DFT results

NbCo4Ru5 (space group P4/mmm); PBEsol+DMFT; highest long-lived on-site d-electron moment in the paramagnetic (PM) phase: 0.513 μB; largest instantaneous d-shell magnetic moment: 1.710 μB; effective mass enhancement: 1.543
Co4Y2Si3P (space group P4mm, tetragonal), +1% uniaxial deformation along [110]; PBEsol+DMFT; highest long-lived on-site d-electron moment in the paramagnetic (PM) phase: 0.307 μB; largest instantaneous d-shell magnetic moment: 1.388 μB; effective mass enhancement: 1.444
Cu2AgNi3 (space group P3m1, trigonal); MACE-MPA-0 (machine-learned potential); bulk modulus B: 149 GPa
α-cristobalite GeO2 (space group P41212), +1.2% shear strain between [100] and [001]; hybrid DFT (HSE06); theoretical VBM–CBM gap: 5.55 eV [measured: unstrained GeO2 (rutile, P42/mnm): optical gap = 5.35 eV (direct-allowed transition)]